Calculated properties

[LDA] Rb₄OBr₂(001) surface (space group I4/mmm), 8.5-Å-thick slab: ionization potential = 2.28 eV
[HISS] Pb7Se6Te (space group C2/m), (001) surface, 9.6 Å film: ionization potential = 4.93 eV
[vdW-DF-cx] Ca₂PdH₄(100) surface (space group I4/mmm), 3.5-Å-thick slab: ionization potential = 4.28 eV
[r2SCAN+D3(BJ)-ATM] In₂Al₂P₃As(11-20) surface (space group P3m1), 10.1-Å-thick slab: ionization potential = 5.64 eV
[HSEsol] CrPd₂O₆, neutral oxygen-site vacancy (V_{O}) (next to 1 Cr and 2 Pd) in a sheet, calculated in a cell of 27 atoms (remark: doubtful: the run may have ended in a false, metastable or unconverged electronic or spin state): ionization potential = 8.28 eV
[HISS] CdHg₂Se₂Te(100) surface (space group Cmc2₁), 13.2-Å-thick slab: ionization potential = 6.07 eV
[HISS] double perovskite Sr₂CoWO₆(100) surface (space group I4/m), 5.5-Å-thick slab (remark: not the ground state; doubtful: this k-mesh is coarse for a metal): ionization potential = 6.96 eV
[r2SCAN+SOC] CaCuSb(11-20) surface (space group P6₃/mmc), 8.8-Å-thick slab: ionization potential = 4.02 eV
[PBEsol] InGa₃Al₂N₆(100) surface (space group C2), 4.8-Å-thick slab: ionization potential = 5.63 eV
[r2SCAN+rVV10] Ca3HfZr2N6 (space group C2/m), (100) surface, 14.1 Å film: ionization potential = 3.43 eV
[LDA] MgCd₃SSe₃(010) surface (space group Cm), 10.6-Å-thick slab: ionization potential = 6.10 eV
[r2SCAN] SrSnS₂(010) surface (space group Cm), 5.9-Å-thick slab: ionization potential = 3.99 eV